DFT results

r²SCAN+rVV10 predicts that a neutral V_Te center in Tl3BiTe (P2_1/m) has a vacancy-induced change in total magnetic moment of 0.00 μB.